## LiBeP (space group P4/nmm)
HSE06@PBE results
calculated min. direct gap: 2.314 eV